Q: What does SevenNet-0+D3(BJ) (machine-learned potential) give for TiSnO4 (Cmmm) (on the lattice of GeSnO4)?
A: The lowest optical phonon at the zone centre (negative if imaginary) is 66.50 cm⁻¹.

Q: What does PET-MAD-S 1.6 (machine-learned potential) give for NbHf₂C₂N (I4mm)?
A: The lowest optical phonon at the zone centre (negative if imaginary) is 109.6 cm⁻¹.